Computed values

Within hybrid DFT (HSE06), a neutral missing Cu atom (v(Cu)) (site 1 of 2) in K2Cu3Se4O12 [P-1, No. 2] (42 atoms per supercell, pure elements as reference) (remark: doubtful: it includes the strain energy of another functional's geometry) is found to have a formation energy of 4.6 eV.